In the lab, Ge (Fd-3m) shows a longitudinal speed of sound of 5400 m/s (low frequency), a transverse speed of sound of 3.1 km/s (293 K) and a Debye temperature of 370 K (diamond structure, approximate value). With revPBE, we obtain for germanium-I (remark: doubtful) a v_L (polycrystal) of 4.688 km s⁻¹, an aggregate shear-wave velocity V_S of 2.793 km s⁻¹ and a θ_D^el of 317.1 K.
With DFT-PBEsol, we obtain for triclinic Al2In4SbAs4P (No. 1) a v_L (polycrystal) of 4.445 km s⁻¹, an aggregate shear-wave velocity V_S of 2.423 km s⁻¹ and a θ_D^el of 269.1 K.